DFT results

Task: estimate the MACE-MPA-0 (machine-learned potential) result for InGa2B2Bi5 (R3m, no. 160).
Answer: lowest zone-centre optic mode frequency (negative when imaginary) 17.97 cm-1

Q: What does r2SCAN give for La2SiO5 (lanthanum oxyorthosilicate) (C2/c, no. 15) ((001)-plane biaxial strain: +3%, cell clamped out of plane)?
A: The lowest zone-centre optic mode frequency (negative when imaginary) is 58.62 cm-1, the average electronic part of the relative permittivity is 3.289 and the zero-frequency electronic refractive index (directional average) is 1.813.
Experiment gives unstrained La2SiO5 (P21/c) a refractive index of 1.855 (at 589 nm, middle principal value).

Task: estimate the PET-OMat-S (machine-learned potential) result for Pd2Cu13 (P-1, no. 2).
Answer: lowest zone-centre optic mode frequency (negative when imaginary) 97.11 cm-1

Task: estimate the PBEsol result for BaCa3Mg4Bi4H4 (I4mm, no. 107).
Answer: lowest zone-centre optic mode frequency (negative when imaginary) 47.60 cm-1

Q: What does PET-OMat-S (machine-learned potential) give for MnCoGa (I4mm, no. 107)?
A: The lowest zone-centre optic mode frequency (negative when imaginary) is 193.6 cm-1.

Q: What does PBEsol give for W5Nb (P4/mmm, no. 123)?
A: The lowest zone-centre optic mode frequency (negative when imaginary) is 90.55 cm-1.

Task: estimate the PBEsol result for MgHf2C (R3m, no. 160).
Answer: lowest zone-centre optic mode frequency (negative when imaginary) 114.2 cm-1

Q: What does PET-OMat-S (machine-learned potential) give for IrRhNi2Al4 (R-3m)?
A: The lowest zone-centre optic mode frequency (negative when imaginary) is 91.36 cm-1.

Task: estimate the PET-OMat-S (machine-learned potential) result for Ta2Ir3Co3 (P-6m2, no. 187).
Answer: lowest zone-centre optic mode frequency (negative when imaginary) 93.16 cm-1

Q: What does SevenNet-0 (machine-learned potential) give for BaNi4O7 (P63/m)?
A: The lowest zone-centre optic mode frequency (negative when imaginary) is 49.88 cm-1.

Q: What does PBEsol give for a 2D form of SnHfS2Se2?
A: The lowest zone-centre optic mode frequency (negative when imaginary) is 32.08 cm-1.

Q: What does SevenNet-0 (machine-learned potential) give for Fe5Ni4Si3 (C2/m) (remark: doubtful: it relaxed to a cell whose proportions differ from the given one's by over 8%)?
A: The lowest zone-centre optic mode frequency (negative when imaginary) is 46.93 cm-1.

Task: estimate the r2SCAN result for MgHg3SeTe3 (R3m, no. 160).
Answer: lowest zone-centre optic mode frequency (negative when imaginary) 18.06 cm-1

Q: What does PET-MAD-S 1.6 (machine-learned potential) give for Y4SnN5 (I4/m)?
A: The lowest zone-centre optic mode frequency (negative when imaginary) is 63.74 cm-1.

Task: estimate the HSE12s result for MgAg2TiSe4 (I-4, no. 82).
Answer: lowest zone-centre optic mode frequency (negative when imaginary) 32.23 cm-1

Task: estimate the PET-OMat-S (machine-learned potential) result for Ca4Pd3PtZn2 (C2, no. 5).
Answer: lowest zone-centre optic mode frequency (negative when imaginary) 66.40 cm-1